{"formula": "LaScO3 with the perovskite structure", "case": "(001) epitaxial film at a biaxial misfit strain of -1%, P21/m phase", "xc": "r2SCAN+rVV10", "remark": "not checked against measurements", "effective coordination number of Sc": 6, "largest displacement of Sc from its ideal site [Å]": 0.00, "largest displacement of O from its ideal site [Å]": 0.58}
{"formula": "Sc-doped antipolar orthorhombic Pbca ZrO2 with 6.25% Sc on the cation sites and 1.56% charge-compensating O vacancies on the O sites", "case": "on a (111) polar-phase template at -2% epitaxial strain, in its own energetically favored orientation, one Zr30Sc2O63 quasirandom configuration", "xc": "r2SCAN+rVV10", "effective coordination number of Sc": 6.3, "mean bond length of Sc [Å]": 2.125, "effective coordination number of Zr": 6.7, "mean bond length of Zr [Å]": 2.132, "effective coordination number of O": 3.4, "mean bond length of O [Å]": 2.130}